DFT results

harmonic transition-state theory on rev-vdW-DF2 predicts that Al(CH3CH(CH3)O)I dissociation to Al(CH3CH(CH3)O) + I on γ-TiAl(110) (Al-terminated, all species adsorbed) (remark: this method missed its lab check on barriers) has a log10 of the forward rate constant in s⁻¹ (200 °C) of 5.6, a log10 of the forward rate constant in s⁻¹ (300 °C) of 6.8, a log10 of the forward rate constant in s⁻¹ (400 °C) of 7.7 and a log10 of the backward rate constant in s⁻¹ (300 °C, per site at unit coverages) of 12.0.
harmonic transition-state theory on rev-vdW-DF2 predicts that the surface reaction HCO_ads → CO_ads + H_ads on CoAl(110), Al/Co termination (remark: this method missed its lab check on barriers; the saddle is mainly another motion than the bond's breaking) has a log10 of the forward rate constant in s⁻¹ (200 °C) of 7.3, a log10 of the forward rate constant in s⁻¹ (300 °C) of 8.4, a log10 of the forward rate constant in s⁻¹ (400 °C) of 9.1 and a log10 of the backward rate constant in s⁻¹ (300 °C, per site at unit coverages) of -3.6.
harmonic transition-state theory on rev-vdW-DF2 gives the reaction SiCl4* → SiCl3* + Cl* on Mo(110) (remark: this method missed its lab check on barriers; the saddle is mainly another motion than the bond's breaking; further bonds break past the saddle) a log10 of the forward rate constant in s⁻¹ (200 °C) of 12.0, a log10 of the forward rate constant in s⁻¹ (300 °C) of 12.1, a log10 of the forward rate constant in s⁻¹ (400 °C) of 12.1, a log10 of the backward rate constant in s⁻¹ (300 °C, per site at unit coverages) of -12.2 and a log10 of the reaction probability per collision from the gas (300 °C) of 0.0.
harmonic transition-state theory on rev-vdW-DF2 gives CH3CH(CH3)OH(a) → CH3CH(CH3)O(a) + H(a) on the Ir(111) surface with a preadsorbed fluorine density of 11.6 atoms/nm² (slab cell with a surface area of 1.03 nm²) (remark: this method missed its lab check on clean surfaces' barriers; may be too fast, as any rise to the separated fragments isn't counted) a log10 of the forward rate constant in s⁻¹ (200 °C) of 0.4, a log10 of the forward rate constant in s⁻¹ (300 °C) of 2.6 and a log10 of the forward rate constant in s⁻¹ (400 °C) of 4.2.
harmonic transition-state theory on optB88-vdW//rev-vdW-DF2 predicts that the reaction MoH2Cp2* → MoH2(Cp)* + (Cp)* on Mo/N-terminated β-Mo2N(001) (remark: the same calculation in rev-vdW-DF2 missed its lab check on barriers; it probably has a faster way to split) has a log10 of the forward rate constant in s⁻¹ (200 °C) of 12.8, a log10 of the forward rate constant in s⁻¹ (300 °C) of 12.9, a log10 of the forward rate constant in s⁻¹ (400 °C) of 13.0, a log10 of the backward rate constant in s⁻¹ (300 °C, per site at unit coverages) of 8.9 and a log10 of the reaction probability per collision from the gas (300 °C) of 0.0.
harmonic transition-state theory on optB88-vdW//rev-vdW-DF2 gives the reaction CO* → C* + O* on Ru(0001) (remark: the same calculation in rev-vdW-DF2 missed its lab check on barriers) a log10 of the forward rate constant in s⁻¹ (200 °C) of -9.7, a log10 of the forward rate constant in s⁻¹ (300 °C) of -5.9, a log10 of the forward rate constant in s⁻¹ (400 °C) of -3.2, a log10 of the backward rate constant in s⁻¹ (300 °C, per site at unit coverages) of -6.3 and a log10 of the reaction probability per collision from the gas (300 °C) of -4.6.
harmonic transition-state theory on r²SCAN+rVV10//rev-vdW-DF2 predicts that the reaction AlH(CH3)2* + RuCl4* → AlH(CH3)2Cl* + RuCl3* on the Al-terminated RuAl(100) surface (remark: the same calculation in rev-vdW-DF2 missed its lab check on barriers) has a log10 of the forward rate constant in s⁻¹ (200 °C, per site at unit coverages) of 7.1, a log10 of the forward rate constant in s⁻¹ (300 °C, per site at unit coverages) of 8.1 and a log10 of the forward rate constant in s⁻¹ (400 °C, per site at unit coverages) of 8.8.
harmonic transition-state theory on optB88-vdW//rev-vdW-DF2 gives the reaction SiH2I2* → SiH2I* + I* on Si-terminated PtSi(011) (axes b < a < c) precovered with 6.3 Cl per nm² (1.58 nm² cell) (remark: the same calculation in rev-vdW-DF2 missed its lab check on clean surfaces' barriers; the surface itself rearranges; the barrier may be too high, as the path starts above the reactants' lowest state; the layer rearranges into a higher form than its reference, and a lower one may exist) a log10 of the forward rate constant in s⁻¹ (200 °C) of -6.1, a log10 of the forward rate constant in s⁻¹ (300 °C) of -3.0, a log10 of the forward rate constant in s⁻¹ (400 °C) of -0.9 and a log10 of the backward rate constant in s⁻¹ (300 °C, per site at unit coverages) of 0.6.
harmonic transition-state theory on r²SCAN+rVV10//rev-vdW-DF2 gives the surface reaction ScI2_ads → ScI_ads + I_ads on Al3Sc(111), Al/Sc termination (remark: the same calculation in rev-vdW-DF2 missed its lab check on barriers) a log10 of the forward rate constant in s⁻¹ (200 °C) of 2.8, a log10 of the forward rate constant in s⁻¹ (300 °C) of 4.5, a log10 of the forward rate constant in s⁻¹ (400 °C) of 5.7 and a log10 of the backward rate constant in s⁻¹ (300 °C, per site at unit coverages) of 11.6.
harmonic transition-state theory on rev-vdW-DF2 predicts that the reaction Ti(CH3CH(CH3)O)2* → Ti(CH3CH(CH3)O)* + CH3CH(CH3)O* on Si-terminated C49-TiSi2(021) (axes a < c < b) (remark: this method missed its lab check on barriers; the surface itself rearranges) has a log10 of the forward rate constant in s⁻¹ (200 °C) of 7.8, a log10 of the forward rate constant in s⁻¹ (300 °C) of 8.8 and a log10 of the forward rate constant in s⁻¹ (400 °C) of 9.5.
harmonic transition-state theory on RPBE//rev-vdW-DF2 gives the loss of one H atom from adsorbed CH3NHCHC to the Ni(111) surface, leaving CH2NHCHC* and H* a log10 of the forward rate constant in s⁻¹ (200 °C) of 6.2, a log10 of the forward rate constant in s⁻¹ (300 °C) of 7.5, a log10 of the forward rate constant in s⁻¹ (400 °C) of 8.4 and a log10 of the backward rate constant in s⁻¹ (300 °C, per site at unit coverages) of 8.3.
harmonic transition-state theory on rev-vdW-DF2 predicts that bond scission in SiBr3Cl* yielding SiBr3* + Cl* on Si-terminated TiSi(210) (axes chosen so that b < c < a) (remark: this method missed its lab check on barriers; the path may rise further; only an estimate, as no saddle converged) has a log10 of the forward rate constant in s⁻¹ (200 °C) of 10.2, a log10 of the forward rate constant in s⁻¹ (300 °C) of 10.6, a log10 of the forward rate constant in s⁻¹ (400 °C) of 10.8, a log10 of the backward rate constant in s⁻¹ (300 °C, per site at unit coverages) of -6.8 and a log10 of the reaction probability per collision from the gas (300 °C) of -0.4.
harmonic transition-state theory on r²SCAN+rVV10//rev-vdW-DF2 predicts that the reaction CH3CH2CH3* → CH3CHCH3* + H* on Al-terminated Al3Ti(110) (remark: the same calculation in rev-vdW-DF2 missed its lab check on barriers) has a log10 of the forward rate constant in s⁻¹ (200 °C) of -3.2, a log10 of the forward rate constant in s⁻¹ (300 °C) of -0.6, a log10 of the forward rate constant in s⁻¹ (400 °C) of 1.3, a log10 of the backward rate constant in s⁻¹ (300 °C, per site at unit coverages) of 4.9 and a log10 of the reaction probability per collision from the gas (300 °C) of -13.4.
harmonic transition-state theory on r²SCAN+rVV10//rev-vdW-DF2 predicts that SiFCH3* → SiCH3* + F* on the Si-terminated tetragonal MoSi2(112) surface (remark: the same calculation in rev-vdW-DF2 missed its lab check on barriers) has a log10 of the forward rate constant in s⁻¹ (200 °C) of 4.2, a log10 of the forward rate constant in s⁻¹ (300 °C) of 5.7 and a log10 of the forward rate constant in s⁻¹ (400 °C) of 6.7.
harmonic transition-state theory on r²SCAN+rVV10//rev-vdW-DF2 gives the surface reaction HN(CH3)2_ads → N(CH3)2_ads + H_ads on HfN(100), Hf/N termination (remark: the same calculation in rev-vdW-DF2 missed its lab check on barriers; the program warned about an electronic state) a log10 of the forward rate constant in s⁻¹ (200 °C) of 5.1, a log10 of the forward rate constant in s⁻¹ (300 °C) of 6.5, a log10 of the forward rate constant in s⁻¹ (400 °C) of 7.5, a log10 of the backward rate constant in s⁻¹ (300 °C, per site at unit coverages) of -2.8 and a log10 of the reaction probability per collision from the gas (300 °C) of 0.0.
harmonic transition-state theory on optB88-vdW//rev-vdW-DF2 gives the reaction SiCH2CHCH2* → CH2CHCH2* + Si* on Si-terminated IrSi(011) (axes b < a < c) (remark: the same calculation in rev-vdW-DF2 missed its lab check on barriers; only an estimate, as no saddle converged) a log10 of the forward rate constant in s⁻¹ (200 °C) of 9.8, a log10 of the forward rate constant in s⁻¹ (300 °C) of 10.6, a log10 of the forward rate constant in s⁻¹ (400 °C) of 11.2 and a log10 of the backward rate constant in s⁻¹ (300 °C, per site at unit coverages) of 11.0.
harmonic transition-state theory on optB88-vdW//rev-vdW-DF2 gives the reaction W(CH3)* → W(CH2)* + H* on Si-terminated tetragonal WSi2(112) (remark: the same calculation in rev-vdW-DF2 missed its lab check on barriers; the barrier may be too low, as DFT didn't follow the whole path) a log10 of the forward rate constant in s⁻¹ (200 °C) of 4.2, a log10 of the forward rate constant in s⁻¹ (300 °C) of 5.5, a log10 of the forward rate constant in s⁻¹ (400 °C) of 6.5 and a log10 of the backward rate constant in s⁻¹ (300 °C, per site at unit coverages) of 6.3.
harmonic transition-state theory on optB88-vdW//rev-vdW-DF2 gives AlH3(N(CH3)3)(a) → AlH3(a) + N(CH3)3(a) on mixed Al/Rh-terminated RhAl (110) (remark: the same calculation in rev-vdW-DF2 missed its lab check on barriers; it probably has a faster way to split) a log10 of the forward rate constant in s⁻¹ (200 °C) of 5.2, a log10 of the forward rate constant in s⁻¹ (300 °C) of 6.8, a log10 of the forward rate constant in s⁻¹ (400 °C) of 7.9, a log10 of the backward rate constant in s⁻¹ (300 °C, per site at unit coverages) of 8.4 and a log10 of the reaction probability per collision from the gas (300 °C) of 0.0.
harmonic transition-state theory on rev-vdW-DF2 predicts that the dissociation step *SiCl3CH3 → *CH3 + *SiCl3 on the (110) facet of W (remark: this method missed its lab check on barriers; the path may rise further; only an estimate, as no saddle converged; further bonds break past the saddle) has a log10 of the forward rate constant in s⁻¹ (200 °C) of 11.3, a log10 of the forward rate constant in s⁻¹ (300 °C) of 11.5, a log10 of the forward rate constant in s⁻¹ (400 °C) of 11.6, a log10 of the backward rate constant in s⁻¹ (300 °C, per site at unit coverages) of -3.0 and a log10 of the reaction probability per collision from the gas (300 °C) of -0.1.
harmonic transition-state theory on optB88-vdW//rev-vdW-DF2 gives the reaction CuI* + Al* → AlI* + Cu* on Al-terminated θ-CuAl2(001) (remark: the same calculation in rev-vdW-DF2 missed its lab check on barriers; the saddle is only one stage's, and another may be higher; a lower minimum lies just before the saddle; DFT didn't follow the whole path) a log10 of the forward rate constant in s⁻¹ (200 °C, per site at unit coverages) of 8.5, a log10 of the forward rate constant in s⁻¹ (300 °C, per site at unit coverages) of 9.4 and a log10 of the forward rate constant in s⁻¹ (400 °C, per site at unit coverages) of 10.0.
harmonic transition-state theory on optB88-vdW//rev-vdW-DF2 gives the surface reaction C2H5_ads → C2H4_ads + H_ads on NiSi(010) terminated by both Ni and Si atoms (axis convention b < a < c) (remark: the same calculation in rev-vdW-DF2 missed its lab check on barriers) a log10 of the forward rate constant in s⁻¹ (200 °C) of -1.1, a log10 of the forward rate constant in s⁻¹ (300 °C) of 1.3, a log10 of the forward rate constant in s⁻¹ (400 °C) of 2.9 and a log10 of the backward rate constant in s⁻¹ (300 °C, per site at unit coverages) of -1.9.
harmonic transition-state theory on r²SCAN+rVV10//rev-vdW-DF2 predicts that the loss of one F atom from adsorbed CF3C(O)CC(CF3)O to the Cu(111) surface, leaving CF2C(O)CC(CF3)O* and F* (remark: the same calculation in rev-vdW-DF2 missed its lab check on barriers) has a log10 of the forward rate constant in s⁻¹ (200 °C) of 3.6, a log10 of the forward rate constant in s⁻¹ (300 °C) of 5.3, a log10 of the forward rate constant in s⁻¹ (400 °C) of 6.5 and a log10 of the backward rate constant in s⁻¹ (300 °C, per site at unit coverages) of 7.4.
harmonic transition-state theory on r²SCAN+rVV10//rev-vdW-DF2 gives the reaction CH2* → CH* + H* on Si-terminated ZrSi2(021) (axes c < a < b) (remark: the same calculation in rev-vdW-DF2 missed its lab check on barriers) a log10 of the forward rate constant in s⁻¹ (200 °C) of 4.7, a log10 of the forward rate constant in s⁻¹ (300 °C) of 6.1, a log10 of the forward rate constant in s⁻¹ (400 °C) of 7.1 and a log10 of the backward rate constant in s⁻¹ (300 °C, per site at unit coverages) of 1.6.
harmonic transition-state theory on RPBE//rev-vdW-DF2 gives the reaction Ni(Me-amd)* + H* → Ni* + HMe-amd* on Si-terminated NiSi2(111) (HMe-amd: N,N'-dimethylacetamidine, Me-amd: N,N'-dimethylacetamidinate) a log10 of the forward rate constant in s⁻¹ (200 °C, per site at unit coverages) of -2.9, a log10 of the forward rate constant in s⁻¹ (300 °C, per site at unit coverages) of -0.1, a log10 of the forward rate constant in s⁻¹ (400 °C, per site at unit coverages) of 1.9 and a log10 of the backward rate constant in s⁻¹ (300 °C, per site at unit coverages) of 6.4.
harmonic transition-state theory on optB88-vdW//rev-vdW-DF2 predicts that the reaction Mo(N(CH3)2)* → Mo* + N(CH3)2* on Si-terminated Mo3Si(110) (remark: the same calculation in rev-vdW-DF2 missed its lab check on barriers) has a log10 of the forward rate constant in s⁻¹ (200 °C) of 5.4, a log10 of the forward rate constant in s⁻¹ (300 °C) of 6.8, a log10 of the forward rate constant in s⁻¹ (400 °C) of 7.8 and a log10 of the backward rate constant in s⁻¹ (300 °C, per site at unit coverages) of 10.9.
harmonic transition-state theory on r²SCAN+rVV10//rev-vdW-DF2 predicts that the reaction Ru(Me-amd)2(CO)* → Ru(Me-amd)(CO)* + Me-amd* on Ru/Si-terminated CsCl-type RuSi(110) (Me-amd: N,N'-dimethylacetamidinate) (remark: the same calculation in rev-vdW-DF2 missed its lab check on barriers) has a log10 of the forward rate constant in s⁻¹ (200 °C) of 6.2, a log10 of the forward rate constant in s⁻¹ (300 °C) of 7.4, a log10 of the forward rate constant in s⁻¹ (400 °C) of 8.3 and a log10 of the backward rate constant in s⁻¹ (300 °C, per site at unit coverages) of 3.1.
harmonic transition-state theory on rev-vdW-DF2 predicts that the loss of one H atom from adsorbed CH3CH2CH2CH3 to the Rh(211) surface, leaving CH3CH2CH2CH2* and H* (remark: this method missed its lab check on barriers) has a log10 of the forward rate constant in s⁻¹ (200 °C) of 7.9, a log10 of the forward rate constant in s⁻¹ (300 °C) of 8.6, a log10 of the forward rate constant in s⁻¹ (400 °C) of 9.1, a log10 of the backward rate constant in s⁻¹ (300 °C, per site at unit coverages) of 6.5 and a log10 of the reaction probability per collision from the gas (300 °C) of -1.1.